At the PBEsol level, Cs3 La3 S5 Te1 (space group Cm, no. 8) shows an excess enthalpy over a mechanical mixture of R-3m CsLaS2 and R-3m CsLaTe2 of 15.21 meV/atom.